Calculated properties

crystal	functional	remark	result
monolayer ZrSe2 on a ZrC(100) electrode	r2SCAN+rVV10	-	ideal work of separation (unrelaxed) 0.797 J/m^2; equilibrium interlayer distance deq 2.953 Å; work function Φ of the contact 4.044 eV; vacuum level shift on adding the 2D layer 0.995 eV
cubic ZnS(110)/cubic GaN(110) heterointerface	r2SCAN+rVV10 with HSE06 band edges	-	valence band lineup (film measured from the substrate) 0.34 eV; conduction band lineup (film measured from the substrate) 0.74 eV
crystalline Ta3TiC4 electrode on amorphous ZrO2, with 4.5 interfacial O atoms per nm²	r²SCAN	a learned potential made the glass	vacuum work function of the electrode cleaved from the insulator 5.172 eV
amorphous Y0.6Ga0.4O0.91N0.39 on 4H-SiC	dielectric-dependent PBE0	a learned potential made the glass	calculated gate dielectric bandgap 3.809 eV